Computed values

r²SCAN molecular dynamics predicts that the recoil ejection of Al from the surface of clean (10-10) surface of AlN (kick along the outward normal to the Al atom, which has 3 Al-N bonds to the surface and lies 0.21 Å below the highest atom, 0.93 nm² cell at 0 K) (remark: not checked against measurements) has an estimated asymptotic outward kinetic energy of Al for an initial recoil energy of 13.92 eV of 0.24 eV, an estimated asymptotic outward kinetic energy of Al for an initial recoil energy of 14.69 eV of 1.02 eV and an estimated asymptotic outward kinetic energy of Al for an initial recoil energy of 16.72 eV of 2.99 eV.